Within r²SCAN, an O atom (bonded to 4 In; 2.49 Å from the defect) at an O vacancy holding two H (charge 0; as two H on metals; the missing O was bonded to 4 In; nearest metals In at 2.1 Å, In at 2.2 Å, In at 2.2 Å, In at 2.3 Å and Zn at 3.5 Å) in amorphous ternary oxide containing indium and zinc in a mole ratio of 1 to 1 (remark: such values missed their lab check; a learned potential made the glass) is found to have a ¹⁷O quadrupolar coupling constant C_Q of -1.37 MHz and an EFG asymmetry parameter η of 0.56.